Calculated properties

Task: estimate the PBEsol ΔSCF on r2SCAN+rVV10 geometries result for a Xe atom (no bond to the surface) of reacted XeF2 (split into Xe (with no bond to the surface) and 2 × F (on Ti)) on hydroxylated anatase TiO2(001), with 4.7 terminal OH per nm² (coverage 0.78 per nm²) (remark: its lab check passed, but had no case like this; the real surface's full reconstruction is left out; other products may be lower).
Answer: core-level Xe 3d5/2 binding energy (from the vacuum level of the adsorbate-free surface, calibrated to one measured line) 675.07 eV